According to r2SCAN+D3(BJ), an ultrathin sheet of TiZrHf₃Se₁₀ (No. 8) (thickness 1 layer) has a theoretical energy gap of 0.45 eV.
At the r2SCAN+D3(BJ) level, an ultrathin sheet of InSbS (No. 12) (4-layer-thick film) shows a theoretical energy gap of 1.44 eV.
According to HISS, Sn₆Cu₄AuCo (No. 164) has a theoretical energy gap of 0.00 eV.
At the PBEsol level, the (001) surface of AuAgTe (No. 12) (5.6 Å thick layer) shows a theoretical energy gap of 0.00 eV.
At the HSE06 level, Cu3HgCo4S8 (R-3m) shows a theoretical energy gap of 0.00 eV.
According to r2SCAN+rVV10, the (101̄1) surface of μ-phase Ni₆Ta₇ (8.3 Å thick layer) has a theoretical energy gap of 0.00 eV.
At the r2SCAN level, the (112̄0) surface of ZnAuLaAs₂ (No. 156) (6.5 Å thick layer) shows a theoretical energy gap of 0.70 eV.
According to HISS, a (112̄0)-oriented slab of SnAlBaH (ca. 11 Å thick, in the ordered crystal's own setting, outermost H sites occupied by I) has a theoretical energy gap of 0.86 eV.
According to HSE06, the (112̄0) surface of BiGa₄In (No. 191) (9.5 Å thick layer) has a theoretical energy gap of 0.00 eV.
At the HSE06 level, a (110) film of ScPtAgIn (about 12 Å thick, with Li for the outermost Ag) shows a theoretical energy gap of 0.00 eV.
According to HSE06, the (110) surface of ZrTiCrN₃ (No. 107) (4.3 Å thick layer) has a theoretical energy gap of 0.00 eV.
According to HISS, Al₂CuAg₂ (No. 160) has a theoretical energy gap of 0.00 eV.
At the r2SCAN+SOC level, the (110) surface of MnP-type palladium monogermanide (9.1 Å thick layer) shows a theoretical energy gap of 0.00 eV.
According to r2SCAN+SOC, the (112̄0) surface of ZrScN₂ (No. 166) (11.2 Å thick layer) has a theoretical energy gap of 0.00 eV.
According to r2SCANh, lanthanum pyrosilicate (No. 12) has a theoretical energy gap of 5.97 eV.
According to HSE12s, BiSnPt₂ (No. 187) has a theoretical energy gap of 0.00 eV.